Calculated properties

r2SCAN+rVV10 predicts that SnGeBi₄Te₈ (space group P2/m) has a mean spacing of the layers of 14.06 Å.

r2SCAN+D3(BJ) gives RuSe₂ (space group C2/m) a mean spacing of the layers of 5.767 Å.